[r2SCAN+rVV10] nasonite (Ca4Pb6Si6O21Cl2): change of the mean refractive index with pressure = 11.48 10⁻³ per GPa, largest stress-optic coefficient = 4.60 per TPa, largest acousto-optic figure of merit for longitudinal sound = 7.90 10⁻¹⁵ s³/kg, largest Brillouin figure n⁷p²/ρv = 222 10⁻⁹ m² s/kg